Calculated properties

Calculations on the reaction Si-H* + AlMe2Cl → Si-AlMeCl* + CH4 (ligand exchange on a hydrogen-ended surface) on dimerized silicon (100)-(2×1) with one Si–H bond per dimer atom (1.18 nm² surface cell) with HSE06-D3(BJ)//r²SCAN+rVV10 with a ωB97M-V cluster correction (remark: not checked against measurements) yield a reactant adsorption energy (negative if bound) of -0.65 eV, a reaction energy with reactants and products at infinite separation of -0.61 eV, an energy of the adsorbed products relative to the separated reactants, prior to desorption of -0.83 eV and an energy cost of releasing the product molecule from the surface into the gas phase of 0.22 eV.